[DFT (PBE)] InAlO3, sheet (remark: doubtful): IP = 7.9 eV
[HSE06 hybrid DFT] HgGeTe2, 2D form, in-plane εxx = εyy = +2.4% (remark: doubtful): IP = 5.4 eV
[r2SCAN meta-GGA] CrOCl, 2D form: IP = 6.5 eV
[DFT-LDA] SnPtSe4, sheet: IP = 5.6 eV
[DFT (PBE)] GeSb2SeTe3, 2D form (remark: doubtful): IP = 5.1 eV
[PBEsol+U] tungsten molybdenum oxide WMoO6, 2D form, in-plane εxx = εyy = -0.75% (remark: doubtful): IP = 7.9 eV
[vdW-DF-cx] MoSSe, 2D form, in-plane εxx = εyy = +1% (remark: doubtful): IP = 5.3 eV
[DFT (PBE)] zinc indium oxide Zn2In2O5, 2D form: IP = 8.0 eV
[HSE06@PBE] tin zinc selenide SnZnSe2, 2D form (remark: doubtful): IP = 5.9 eV
[DFT-LDA] cadmium tin oxide CdSn2O3, 2D form, at the lattice parameters of MgSn2O3: IP = 5.0 eV
[DFT (PBEsol)] Bi3SbS6, sheet (remark: doubtful): IP = 6.1 eV
[HSE06@PBE] GeSb2Se4, 2D form (remark: doubtful): IP = 5.1 eV
[DFT (PBE)] Ga2Sb2S3Te3, 2D form (remark: doubtful): IP = 4.9 eV
[PBEsol+D3] As2O3, 2D form: IP = 6.1 eV
[HSE06@PBE] GeBi2Se2Te2, sheet (remark: doubtful): IP = 5.4 eV
[HSE06@PBE] Pb2SSe, sheet, on the lattice of Sn2SSe (remark: doubtful: the k-points may have missed a band edge, or a crossing of bands): IP = 4.3 eV